Simulation summary

PW6B95-D3(BJ)//ωB97X-D3(BJ) predicts that the homogeneous gas reaction in which MoF6 and AlH3 swap ligands to yield MoHF5 and AlH2F (remark: not checked against measurements) has a transition-state enthalpy at 298 K (relative to the separated reactants, singlet path, step 2 of 2) of -104.5 kJ/mol.
ωB97M-V//ωB97X-D3(BJ) predicts that the gas-phase ligand exchange Ru(EtCp)(dmpd) + AlH3 → RuH(EtCp) + AlH2(dmpd) (dmpd: 2,4-dimethylpentadienyl) (remark: not checked against measurements; one step's saddle wasn't found in DFT) has a transition-state enthalpy at 298 K (relative to the separated reactants, singlet path, step 1 of 2) of 14.3 kJ/mol.
PW6B95-D3(BJ)//ωB97X-D3(BJ) predicts that the homogeneous gas reaction in which Rh(CH2CHCH2)(CO)2 and BH3 swap ligands to yield RhH(CO)2 and BH2CH2CHCH2 (remark: not checked against measurements) has a transition-state enthalpy at 298 K (relative to the separated reactants, singlet path, step 1 of 2) of -14.4 kJ/mol.
PW6B95-D3(BJ)//ωB97X-D3(BJ) predicts that the gas-phase silylation Ru(MeCp)2 + SiH4 → Ru(MeCp)(SiH3) + MeCpH (MeCpH: 1-methylcyclopentadiene) (remark: not checked against measurements) has a transition-state enthalpy at 298 K (relative to the separated reactants, singlet path, step 2 of 2) of 156.8 kJ/mol.
PW6B95-D3(BJ)//ωB97X-D3(BJ) predicts that the gas-phase oxygen transfer Co(CO)2(NO) + N2O → CoO(CO)2(NO) + N2 (remark: the same calculation in ωB97M-V missed its lab check on activation energies; spin-contaminated; a lower saddle may exist; one step's saddle wasn't found in DFT) has a transition-state enthalpy at 298 K (relative to the separated reactants, triplet path, step 1 of 2) of 114.8 kJ/mol.
PW6B95-D3(BJ)//ωB97X-D3(BJ) gives the gas-phase protolysis Pt(MeCp)(CH3)3 + HI → Pt(MeCp)(CH3)2I + CH4 (remark: the same calculation in ωB97M-V missed its lab check on activation energies) a transition-state enthalpy at 298 K (relative to the separated reactants, singlet path, step 1 of 2) of 75.9 kJ/mol.
PBE0-D3(BJ)//ωB97X-D3(BJ) predicts that the gas-phase ligand exchange SiF4 + Al(CH3)2Cl → SiClF3 + Al(CH3)2F (remark: not checked against measurements) has a transition-state enthalpy at 298 K (relative to the separated reactants, singlet path, step 1 of 2) of 17.5 kJ/mol.
PBE0-D3(BJ)//ωB97X-D3(BJ) predicts that the gas-phase oxidative addition CoCp(CO) + H2 → CoH2Cp(CO) (remark: the same calculation in ωB97M-V missed its lab check on activation energies) has a transition-state enthalpy at 298 K (relative to the separated reactants, singlet path, step 2 of 2) of -13.9 kJ/mol.